First-principles data

At the HSE06 level, Nb2WCo5 (Imm2) (on the lattice of Nb2WMo5) shows a calculated band gap of 0.00 eV.
According to r2SCAN, CrHf6Mn8V (I4/mmm) (remark: doubtful) has an average volume per atom of 16.1 Å3/atom.
At the AM05 level, Al3Co3TaTi (Pmm2) shows a density of states within about 0.2 eV of the Fermi energy of 0.770 states/eV per atom.
According to r2SCAN, Ba4Sn (I4/m) has a density of states within about 0.2 eV of the Fermi energy of 0.887 states/eV per atom, a modulus of rigidity (Hill average) of 5.99 GPa, a VRH-averaged elastic modulus E of 15.26 GPa, an elastic stiffness c11 of 12.93 GPa, an elastic stiffness c12 of 8.20 GPa and an elastic stiffness c13 of 8.50 GPa.
According to SOGGA, Au5Pt (P-62m) (-2% uniaxial deformation along [1-100]) has a density of states within about 0.2 eV of the Fermi energy of 0.340 states/eV per atom.
At the HSE06 level, Ge2Ni3Si2Zr (Pm) shows an average volume per atom of 14.2 Å3/atom.
At the GW (G0W0@r2SCAN) level, Ca3N2 (P6_3/mmc) shows a lowest photon energy hν with α ≥ 10 μm⁻¹ of 2.854 eV, a reflectivity at 589 nm of 18.51 %, a RI at 589 nm of 2.510, an imaginary part of the refractive index at 589 nm of 0.001, a RI at 193 nm of 1.630 and an imaginary part of the refractive index at 193 nm of 0.834.
According to PBEsol, Co8Mo3Ti (P3m1) has a magnetic moment per atom of 0.12 μB per atom.
At the MS-PBEl level, Ge5In2 (R-3m) (remark: doubtful: it includes the strain energy of another functional's geometry) shows a ΔEf of 0.22 eV/atom.
According to HSE06, MoRuIrO6 (P3m1) (-1.2% biaxial strain in the (0001) plane) has a calculated band gap of 0.00 eV.
At the LDA level, Ba2GeS3 (C2/c) shows an average volume per atom of 27.5 Å3/atom.
According to PBEsol, BeSe2TeZn2 (P3m1) ((10-10) biaxial strain, ε = +2.25%) has an average volume per atom of 23.0 Å3/atom.